ωB97M-V/SMD//B3LYP-D4 predicts that the sixth intermediate in the aqueous cleavage of the Si-N bond of Si(NH2)2F-NHSiH3 (a cluster model of silicon nitride) by water (helped by H3PO4) (3 further explicit waters, etchant at 1 mol/L, associative path; at this point: adduct) has a Si-N Wiberg bond order (bond to the leaving group) of 0.63, an intrinsic atomic orbital charge on the central Si of 1.79 e and an intrinsic atomic orbital charge on the leaving N of -1.14 e.

B2GP-PLYP-D3(BJ)//ωB97X-D3(BJ) predicts that the reaction GaCl₂(OH)(g) + e⁻ → GaCl₂(g) + OH⁺(g) + 2e⁻ (remark: not checked against measurements) has a thermochemical threshold energy at 0 K of 17.17 eV.